* Pb2BiTaO6 (space group Amm2), -1.5% biaxial strain in the (001) plane: PBEsol volume 16.6 Å3/atom
* MoN (space group P63/mmc), +0.8% uniaxial strain along [0001]: PBEsol a 2.827 angstrom, lattice parameter c 11.40 angstrom, theoretical density 9.253 g/cm³, mean nearest-neighbour distance 2.151 angstrom, distance from molybdenum to the closest atom in its first coordination shell 2.135 angstrom, distance from molybdenum to the furthest atom in its first coordination sphere 2.200 angstrom; vs expt.: unstrained MoN (hexagonal): density 9.2 g/cm³ (298 K)
* Ti5W3 (space group Im-3m): PET-OMat-S (machine-learned potential) incompressibility 156 GPa
* trigonal ordered InTe0.5Se0.25S0.25 (space group P3m1), ε_biax = -3% in the (0001) plane: PBE+D3(BJ) lowest Γ-point phonon frequency excluding acoustic modes (imaginary reported as negative) 17.18 cm^-1
* rhombohedral BiScSe2Te (space group R3m): LDA hole effective mass (harmonic mean over directions) 0.399 m₀
* monoclinic ordered W0.5Mo0.5SeTe (space group Pm): PBE density of states within about 0.4 eV of the Fermi energy 0.302 states/eV per atom
* trigonal Sc5BN6 (space group P3m1): HSEsol theoretical lowest direct bandgap 3.011 eV
* Fe7PtPd6 (space group P4/mmm): MS2 (remark: doubtful: it includes the strain energy of another functional's geometry) ΔEf -0.12 eV/atom
* LiMn11O17 (space group R3m): r2SCAN net magnetization 1.52 μB/atom
* orthorhombic PbGe2Se3 (space group Immm): PBEsol volume 23.8 Å3/atom
* monoclinic TiMoTe4 (space group P21/m), ε_biax = +1.5% in the (001) plane: SCAN density of states within about 0.4 eV of the Fermi energy 0.390 states/eV per atom
* antiperovskite Ca3PbO (space group Pm-3m): optB88-vdW longitudinal wave speed cL in a polycrystal 4.878 km/s, polycrystalline transverse sound velocity 3.065 km/s, Debye temperature derived from elastic moduli 355.6 K
* Sn3HfO8 (space group P2/m): PBE theoretical density 7.250 g/cm³, mean nearest-neighbour distance 2.092 angstrom, a 4.846 angstrom, unit-cell parameter b 3.233 angstrom, lattice parameter c 9.688 angstrom, β (conventional cell) 90.21 deg
* monoclinic CoNi2GeSi2 (space group Pm), ε_biax = +3% in the (001) plane: PBEsol distance from germanium to the furthest atom in its first coordination sphere 2.738 angstrom, strain along the (001) plane normal -3.996 %
* rhombohedral ordered AlAs0.5Sb0.5 (space group R3m): GW (G0W0@PBE) theoretical lowest direct bandgap 1.283 eV
* monoclinic ordered Hf0.5Ti0.5VO4 (space group P2), ε_biax = +1.6% in the (001) plane: PW91 net magnetization 0.17 μB/atom
* wurtzite magnesium telluride (space group P63mc), ε_biax = +1.6% in the (11-20) plane: LDA half-trace of the in-plane stress tensor (compression negative) 0.823 GPa
* monoclinic Ti2MoPtSi4 (space group Pm): PET-OMAD-S (machine-learned potential) (remark: without LO-TO splitting) top zone-centre optical mode 477 cm^-1
* LiScAs2O7 (space group C2): r2SCAN electron band mass 0.59 m₀
* wurtzite Si0.5Ge0.5: PBEsol theoretical density 3.939 g/cm³, mean nearest-neighbour distance 2.394 angstrom, a 3.901 angstrom, lattice parameter c 6.444 angstrom, average distance from the Si site to its 4 nearest neighbors 2.398 angstrom
* wurtzite gallium phosphide: PET-MAD-S 1.6 (machine-learned potential) incompressibility 80 GPa; vs expt.: GaP (F-43m): bulk modulus 89.3 GPa
* GaBNP (space group Pmm2): r2SCAN (remark: doubtful: the gap is so narrow that the bands may be crossed or inverted) theoretical lowest direct bandgap 0.069 eV
* trigonal SrNbSbS6 (space group P312): SevenNet-0 (machine-learned potential) volume 26.0 Å3/atom
* trigonal BaCd2P2 (space group P-3m1): PBE lowest Γ-point phonon frequency excluding acoustic modes (imaginary reported as negative) 67.26 cm^-1